{"formula": "Ba3Pt2In3", "sg": "Cmcm, #63", "xc": "DFT (r2SCAN)", "Ba 5d partial density of states at the Fermi level per eV per Ba atom": 0.58, "Pt 5d partial density of states at the Fermi level per eV per Pt atom": 0.25, "In 5s partial density of states at the Fermi level per eV per In atom": 0.048, "In 5p partial density of states at the Fermi level per eV per In atom": 0.79}
{"formula": "Ti12In3Sb", "sg": "Pmmm, #47", "xc": "DFT (r2SCAN)", "Ti 3d partial density of states at the Fermi level per eV per Ti atom": 1.11, "In 5s partial density of states at the Fermi level per eV per In atom": 0.014, "In 5p partial density of states at the Fermi level per eV per In atom": 0.25, "Sb 5s partial density of states at the Fermi level per eV per Sb atom": 0.011, "Sb 5p partial density of states at the Fermi level per eV per Sb atom": 0.11}
{"formula": "Fe3Rh2Ir6", "sg": "P-1, #2", "xc": "DFT (r2SCAN)", "Fe 3d partial density of states at the Fermi level per eV per Fe atom": 0.60, "Rh 4d partial density of states at the Fermi level per eV per Rh atom": 0.77, "Ir 5d partial density of states at the Fermi level per eV per Ir atom": 0.76}
{"formula": "La3Co4Si4", "sg": "I-43m", "xc": "DFT (r2SCAN)", "La 5d partial density of states at the Fermi level per eV per La atom": 0.41, "La 4f partial density of states at the Fermi level per eV per La atom": 0.070, "Co 3d partial density of states at the Fermi level per eV per Co atom": 0.50, "Si 3p partial density of states at the Fermi level per eV per Si atom": 0.21}
{"formula": "Ca8PtAg2", "sg": "Cm, #8", "xc": "DFT (r2SCAN)", "Ca 3d partial density of states at the Fermi level per eV per Ca atom": 0.55, "Pt 5d partial density of states at the Fermi level per eV per Pt atom": 0.081, "Ag 4d partial density of states at the Fermi level per eV per Ag atom": 0.027}
{"formula": "HfNb3Sn2C2", "sg": "P3m1", "xc": "DFT (r2SCAN)", "Hf 5d partial density of states at the Fermi level per eV per Hf atom": 0.54, "Nb 4d partial density of states at the Fermi level per eV per Nb atom": 0.89, "Sn 5s partial density of states at the Fermi level per eV per Sn atom": 0.043, "Sn 5p partial density of states at the Fermi level per eV per Sn atom": 0.22, "C 2p partial density of states at the Fermi level per eV per C atom": 0.096}
{"formula": "Zr5BSb3", "sg": "P63/mcm", "xc": "DFT (r2SCAN)", "Zr 4d partial density of states at the Fermi level per eV per Zr atom": 0.47, "B 2p partial density of states at the Fermi level per eV per B atom": 0.12, "Sb 5s partial density of states at the Fermi level per eV per Sb atom": 0.007, "Sb 5p partial density of states at the Fermi level per eV per Sb atom": 0.053}
{"formula": "CaLaPt2Ga2", "sg": "P-3m1, #164", "xc": "DFT (r2SCAN)", "Ca 3d partial density of states at the Fermi level per eV per Ca atom": 0.35, "La 5d partial density of states at the Fermi level per eV per La atom": 0.69, "La 4f partial density of states at the Fermi level per eV per La atom": 0.12, "Pt 5d partial density of states at the Fermi level per eV per Pt atom": 0.25, "Ga 4s partial density of states at the Fermi level per eV per Ga atom": 0.042, "Ga 4p partial density of states at the Fermi level per eV per Ga atom": 0.79}
{"formula": "Ni6Sb2P", "sg": "P-62m, #189", "xc": "DFT (r2SCAN)", "Ni 3d partial density of states at the Fermi level per eV per Ni atom": 0.68, "Sb 5s partial density of states at the Fermi level per eV per Sb atom": 0.12, "Sb 5p partial density of states at the Fermi level per eV per Sb atom": 0.44, "P 3p partial density of states at the Fermi level per eV per P atom": 0.37}
{"formula": "Nb2V3Ge", "sg": "P6_3/mmc, #194", "xc": "DFT (r2SCAN)", "Nb 4d partial density of states at the Fermi level per eV per Nb atom": 0.75, "V 3d partial density of states at the Fermi level per eV per V atom": 1.09, "Ge 4s partial density of states at the Fermi level per eV per Ge atom": 0.035, "Ge 4p partial density of states at the Fermi level per eV per Ge atom": 0.25}
{"formula": "La6P5S", "sg": "C2/m, #12", "xc": "r²SCAN+rVV10", "La 5d partial density of states at the Fermi level per eV per La atom": 0.30, "La 4f partial density of states at the Fermi level per eV per La atom": 0.035, "P 3p partial density of states at the Fermi level per eV per P atom": 0.055, "S 3p partial density of states at the Fermi level per eV per S atom": 0.030}
{"formula": "LaFeGa2", "sg": "Cmcm, #63", "xc": "DFT (r2SCAN)", "La 5d partial density of states at the Fermi level per eV per La atom": 0.59, "La 4f partial density of states at the Fermi level per eV per La atom": 0.061, "Fe 3d partial density of states at the Fermi level per eV per Fe atom": 0.74, "Ga 4s partial density of states at the Fermi level per eV per Ga atom": 0.015, "Ga 4p partial density of states at the Fermi level per eV per Ga atom": 0.25}
{"formula": "HfAgIn2", "sg": "P4/mmm, #123", "xc": "DFT (r2SCAN)", "Hf 5d partial density of states at the Fermi level per eV per Hf atom": 0.92, "Ag 4d partial density of states at the Fermi level per eV per Ag atom": 0.053, "In 5s partial density of states at the Fermi level per eV per In atom": 0.055, "In 5p partial density of states at the Fermi level per eV per In atom": 0.27}
{"formula": "ScMgZrRu", "sg": "P4mm", "xc": "DFT (r2SCAN)", "Sc 3d partial density of states at the Fermi level per eV per Sc atom": 0.39, "Zr 4d partial density of states at the Fermi level per eV per Zr atom": 0.66, "Ru 4d partial density of states at the Fermi level per eV per Ru atom": 0.27}
{"formula": "Ca4Ag5Au2", "sg": "P2/m, #10", "xc": "DFT (r2SCAN)", "Ca 3d partial density of states at the Fermi level per eV per Ca atom": 0.33, "Ag 4d partial density of states at the Fermi level per eV per Ag atom": 0.030, "Au 5d partial density of states at the Fermi level per eV per Au atom": 0.049}
{"formula": "Zr8O3N2", "sg": "C2/m, #12", "xc": "DFT (r2SCAN)", "Zr 4d partial density of states at the Fermi level per eV per Zr atom": 0.41, "O 2p partial density of states at the Fermi level per eV per O atom": 0.047, "N 2p partial density of states at the Fermi level per eV per N atom": 0.070}
{"formula": "Nb4MnSi3", "sg": "I4/mcm, #140", "xc": "DFT (r2SCAN)", "Nb 4d partial density of states at the Fermi level per eV per Nb atom": 0.40, "Mn 3d partial density of states at the Fermi level per eV per Mn atom": 0.48, "Si 3p partial density of states at the Fermi level per eV per Si atom": 0.075}
{"formula": "La2Pd5Cu2In", "sg": "P4/mbm, #127", "xc": "DFT (r2SCAN)", "La 5d partial density of states at the Fermi level per eV per La atom": 0.46, "La 4f partial density of states at the Fermi level per eV per La atom": 0.044, "Pd 4d partial density of states at the Fermi level per eV per Pd atom": 0.15, "Cu 3d partial density of states at the Fermi level per eV per Cu atom": 0.059, "In 5s partial density of states at the Fermi level per eV per In atom": 0.060, "In 5p partial density of states at the Fermi level per eV per In atom": 0.58}
{"formula": "SrAu8Bi3", "sg": "R3m, #160", "xc": "DFT (r2SCAN)", "Sr 4d partial density of states at the Fermi level per eV per Sr atom": 0.25, "Au 5d partial density of states at the Fermi level per eV per Au atom": 0.053, "Bi 6s partial density of states at the Fermi level per eV per Bi atom": 0.030, "Bi 6p partial density of states at the Fermi level per eV per Bi atom": 0.41}
{"formula": "NbCrGe", "sg": "P-62m", "xc": "DFT (r2SCAN)", "Nb 4d partial density of states at the Fermi level per eV per Nb atom": 0.86, "Cr 3d partial density of states at the Fermi level per eV per Cr atom": 1.18, "Ge 4s partial density of states at the Fermi level per eV per Ge atom": 0.023, "Ge 4p partial density of states at the Fermi level per eV per Ge atom": 0.14}
{"formula": "LaPdGa3", "sg": "I-4m2", "xc": "DFT (r2SCAN)", "La 5d partial density of states at the Fermi level per eV per La atom": 0.62, "La 4f partial density of states at the Fermi level per eV per La atom": 0.077, "Pd 4d partial density of states at the Fermi level per eV per Pd atom": 0.22, "Ga 4s partial density of states at the Fermi level per eV per Ga atom": 0.029, "Ga 4p partial density of states at the Fermi level per eV per Ga atom": 0.26}
{"formula": "Ba3In2Si4", "sg": "C2/m, #12", "xc": "DFT (r2SCAN)", "Ba 5d partial density of states at the Fermi level per eV per Ba atom": 0.15, "In 5s partial density of states at the Fermi level per eV per In atom": 0.013, "In 5p partial density of states at the Fermi level per eV per In atom": 0.032, "Si 3p partial density of states at the Fermi level per eV per Si atom": 0.23}
{"formula": "AgCu3Se2", "sg": "C2/m", "xc": "DFT (r2SCAN)", "Ag 4d partial density of states at the Fermi level per eV per Ag atom": 0.007, "Cu 3d partial density of states at the Fermi level per eV per Cu atom": 0.017, "Se 4p partial density of states at the Fermi level per eV per Se atom": 0.047}
{"formula": "YMgPd4In2", "sg": "R-3m, #166", "xc": "DFT (r2SCAN)", "Y 4d partial density of states at the Fermi level per eV per Y atom": 0.42, "Pd 4d partial density of states at the Fermi level per eV per Pd atom": 0.17, "In 5s partial density of states at the Fermi level per eV per In atom": 0.060, "In 5p partial density of states at the Fermi level per eV per In atom": 0.44}